DFT results

Compound; Case; Theory; Remark; Result
amorphous HfO2 with 6.7 OH per nm²; "reaction HfCl4 → HfCl3* + Cl* at a full inhibitor layer of iodoethane (bound by EtI → C2H5* + I*; 1.7 per nm²), 1.19 nm² cell"; ωB97M-V//r2SCAN+rVV10; "not checked against measurements; one patch of a glass that a learned potential made"; "transition-state energy (relative to the separated reactants) -0.88 eV; activation barrier (from the adsorbed state) 1.02 eV; shift of the transition-state energy by the inhibitor (inhibited less uninhibited surface, each at its best site) 1.67 eV; reaction energy (from the separated reactants to the adsorbed products) -1.42 eV"
a-SiOC (9 at.% C, H-free, Si42C10O64 supercell); reaction Si-C + H2 → Si-H + H-C of one molecule with one Si-C bond, at one 1.89 Å bond picked as typical, with the attacked Si bonded to 2 O and 2 C, and the leaving C to 4 Si at angles of 84°, 103° and 112° to the bond; r2SCAN+rVV10; "barely checked against measurements; the glass is a bond-switching model; other bonds change too; probably about 0.2 eV too low, to judge by coupled cluster on molecules"; "transition-state energy (relative to the free gas and the empty glass) 3.06 eV; activation barrier (from the molecule's lowest state beside the bond) 2.84 eV"
clean Cu(111); "reaction Hf(OtBu)4 → C16H35HfO4* + H* (by C-H scission; Hf(OtBu)4 = tetrakis(tert-butoxo)hafnium) at a full inhibitor layer of 3-hexyne (bound by hexyne → C6H9* + ½ H2; 2.7 per nm²), less one molecule per cell,, 1.48 nm² cell"; optB88-vdW//r2SCAN+rVV10; "not checked against measurements; the inhibitors move aside, over an unknown barrier"; "transition-state energy (relative to the separated reactants) 0.67 eV; activation barrier (from the adsorbed state) 2.04 eV; shift of the transition-state energy by the inhibitor (inhibited less uninhibited surface, each at its best site) 0.52 eV; reaction energy (from the separated reactants to the adsorbed products) -0.18 eV"
clean Ru(0001); "reaction MoCl5 → MoCl4* + Cl* at a full inhibitor layer of aniline (bound by aniline → C6H6N* + ½ H2; 1.9 per nm²), less one molecule per cell,, 1.57 nm² cell"; rev-vdW-DF2//r2SCAN+rVV10; "not checked against measurements; an unconfirmed saddle; other bonds change too"; "transition-state energy (relative to the separated reactants) -5.34 eV; activation barrier (from the adsorbed state) 0.11 eV; shift of the transition-state energy by the inhibitor (inhibited less uninhibited surface, each at its best site) -0.26 eV"
clean (100) surface of TiN; "reaction RuO4 → RuO3* + O* at a full inhibitor layer of trimethoxy(propyl)silane (bound by Si(nPr)(OMe)3 → SiC5H13O2* + CH3O*; 1.7 per nm²), 1.78 nm² cell"; rev-vdW-DF2//r2SCAN+rVV10; "not checked against measurements; an unconfirmed saddle; other bonds change too"; "transition-state energy (relative to the separated reactants) -9.92 eV; shift of the transition-state energy by the inhibitor (inhibited less uninhibited surface, each at its best site) -4.30 eV"
HfSiO4 in the amorphous state; reaction Hf-O + NH3 → Hf-NH2 + H-O of one molecule with one Hf-O bond, mean over 3 typical bonds; r2SCAN+rVV10; "barely checked against measurements; a learned potential made the glass; probably about 0.2 eV too low, to judge by coupled cluster on molecules; the search is unsure in glasses with a metal; at some sites the attacked bond doesn't fully break"; transition-state energy (relative to the free gas and the empty glass) 1.33 eV
amorphous Ta2O5 film surface with an areal OH density of 4.7/nm²; "reaction [C4H9S]* + Ru(EtCp)2 → EtCp* + [C4H9S]Ru(EtCp) (Ru(EtCp)2 = bis(ethylcyclopentadienyl)ruthenium) at a full inhibitor layer of butanethiol (bound by BuSH + OH* → C4H9S* + H2O; 3.1 per nm²), 1.27 nm² cell"; r2SCAN+rVV10; "not checked against measurements; from a constrained structure, not a true saddle; one patch of a glass that a learned potential made; the slab has a lower form"; "transition-state energy (relative to the separated reactants) 2.18 eV; activation barrier (from the adsorbed state) 3.02 eV"
clean W(110); "reaction MoOF4 → MoOF3* + F* at a full inhibitor layer of acetic acid (bound by AcOH → C2H3O2* + ½ H2; 7.4 per nm²), 1.48 nm² cell"; optB88-vdW//r2SCAN+rVV10; "not checked against measurements; an unconfirmed saddle; its electronic state is in doubt; the inhibitors move aside, over an unknown barrier; the top may be a constrained point on the way into the layer"; "transition-state energy (relative to the separated reactants) 0.88 eV; shift of the transition-state energy by the inhibitor (inhibited less uninhibited surface, each at its best site) 4.43 eV"